Formula; Space group; Case; Functional; Result
Na3SeO4H; #215; -; SG4; "lowest Γ-point phonon frequency excluding acoustic modes (imaginary reported as negative) 132.6 1/cm; direction-averaged optical dielectric constant 3.052; direction-averaged n(0) 1.747; signed birefringence (nε − nω) 0.000"
LaPt5Al2; #139; -; r²SCAN; lowest Γ-point phonon frequency excluding acoustic modes (imaginary reported as negative) 59.68 1/cm
CdHgZn2TeSe3; Cm; -; Stillinger-Weber (force field); bulk modulus B0 60 GPa
ScTi2PtN; I4/mcm; -; r²SCAN; "phonon contribution to the basal-plane electrical resistivity at 300 K 49.27 micro-ohm cm; phonon resistivity ρph parallel to c at T = 300 K 24.84 micro-ohm cm; electron-phonon coupling parameter 0.186; electronic mean free path ℓ at 300 K 8.489 nm"
HfCu3Se2S2; #35; -; r2SCAN-L; "density of states N(E) averaged over approximately EF ± 0.4 eV 0.712 states/eV per atom; energy of mixing ΔE_mix (reference states: HfCu3S4 and HfCu3Se4, both in space group P-43m) -4.329 meV/atom"
lanthanum monogermanide (LaGe); #62; with the lattice vectors of LaSi; GGA-PBEsol; density of states N(E) averaged over approximately EF ± 0.2 eV 0.828 states/eV per atom
LiSrP; #194; -; GGA-PBEsol; cell volume per atom 21.6 A^3/atom
CuGa4AlTe8; #111; -; r2SCAN+rVV10+SOC; ΔHf -0.38 eV atom⁻¹
TiVSi2; #10; -; PET-OMAD-S (machine-learned potential); "isotropic shear modulus μ (Hill approximation) 56.13 GPa; Young's modulus (Voigt–Reuss–Hill average) 150.0 GPa; Hill-averaged Poisson ratio 0.336; vL (polycrystal) 6.887 km s⁻¹; transverse wave speed cT in a polycrystalline solid 3.421 km s⁻¹; Debye temperature from elastic wave velocities 481.0 K"
Sr2RuGa; #160; -; PET-OMAD-S (machine-learned potential); cell volume per atom 32.2 A^3/atom
Si6CSn2Ge3; #5; (001)-plane biaxial strain: +1.6%; SevenNet-0 (machine-learned potential); "total energy per atom referenced to zero strain 3.561 meV/atom; average in-plane stress (tensile positive) 1.717 GPa"
BeCd2SSe2; #156; -; PET-MAD-S 1.6 (machine-learned potential); cell volume per atom 19.2 A^3/atom
Fe4Al3Ge; #229; -; MACE-MPA-0 (machine-learned potential); "isotropic shear modulus μ (Hill approximation) 98.54 GPa; Young's modulus (Voigt–Reuss–Hill average) 246.5 GPa; highest phonon frequency at q = 0 for the cell used in the calculation 371.8 1/cm; energy of mixing ΔE_mix (reference states: FeAl and FeGe, both in space group Pm-3m) -32.64 meV/atom; Hill-averaged Poisson ratio 0.251; vL (polycrystal) 6.627 km s⁻¹"
HfWS2Te2; #187; -; rVV10; cell volume per atom 24.3 A^3/atom
ZnSb2; #98; -; GGA-PBEsol; density of states N(E) averaged over approximately EF ± 0.2 eV 0.097 states/eV per atom
Ni5Al3; Cmmm; +2% biaxial strain in the (100) plane; GGA-PBEsol; "density of states N(E) averaged over approximately EF ± 0.2 eV 0.526 states/eV per atom; total energy per atom referenced to zero strain 4.420 meV/atom; average in-plane stress (tensile positive) 2.339 GPa"